Computed values

trigonal magnesium fluorosilicate [P312] was studied in HSE06 hybrid DFT, where its cell volume per atom equals 10.4 Å³ per atom.
Within r2SCAN meta-GGA, trigonal Mg2NBr [P-3m1] is found to have a cell volume per atom of 19.3 Å³ per atom.
PdBrF [Pmmn] was studied in r2SCAN+rVV10, where its cell volume per atom equals 20.4 Å³ per atom.
Pt2Sn4Bi3 [R-3m] was studied in r2SCAN meta-GGA, where its cell volume per atom equals 26.9 Å³ per atom.